| Crystal | Space group | System | Method | Calculated Eg (direct) [eV] |
|---|---|---|---|---|
| LiCaN (lithium calcium nitride) | Pnma | - | HSE12 | 2.685 |
| Na2PbHgCl6 (sodium lead mercury chloride) | R3 | uniaxial strain ε = -1.5% along [1-100] | HSE06 | 3.760 |
| CdZnO2 | R3m | - | HSE06 | 1.234 |
| SnPt3S6Se2 | P3m1 | - | DSH | 1.404 |